Ga2TeSe [P3m1, #156] was studied in PBE+rVV10L (remark: doubtful: it includes the strain energy of another functional's geometry), where its configurational energy relative to the ordered P-6m2 structure containing 30% unlike pairs equals 0.132 meV per atom.
tetragonal Ruddlesden-Popper Sr3Hf2O7 [I4/mmm, #139] ((001) biaxial strain, ε = +1.6%) was studied in DFT (PBE), where its computed band-gap energy equals 3.53 eV.
Within revPBE, LuScCl6 [R3, #146] is found to have a hole eff. mass (directional harmonic avg.) of 1.496 m0.
Within MACE-MPA-0 (machine-learned potential), VNb2CN2 [Immm] is found to have a compression modulus of 246 GPa.